Simulation summary

Compound; Symmetry; System; Functional; Result
Ca₂AsPS₆; No. 146; (0001) biaxial strain, ε = -1%; rVV10; "strain energy 1.352 meV per atom; average in-plane stress (tensile positive) -0.896 GPa"
ZrPtGe; P-6m2; -; PET-OMat-S (machine-learned potential); "VRH shear modulus G 68.67 GPa; E_Hill 179.3 GPa; structural energy difference relative to the F4̄3m form 75.25 meV per atom; ν_VRH 0.305; aggregate compressional wave velocity VP 4.649 km/s; vt (polycrystal) 2.460 km/s"
CdHg2ZnS4; Cm; -0.5% uniaxial strain along [100]; HSE06; average volume per atom 24.2 Å³/atom
intermetallic Ca₂NiPdIn₄; No. 38; -; PBEsol; bulk modulus K 67 GPa